FeWF6 (P-1) by r2SCAN+U → E$_f$ -2.64 eV per atom
trigonal LiMg$_4$GaO$_6$ (lithium magnesium gallium oxide) (P3$_1$12) by HSE06 hybrid DFT → energy above the convex hull of competing phases 26 meV atom⁻¹
Cs2TlGaF6 (Fm-3m) by DFT (PBEsol) → density 5.71 g/cm3
CsY2F7 (Cmmm) by r2SCAN meta-GGA → magnetic moment per atom 0.00 μ_B/atom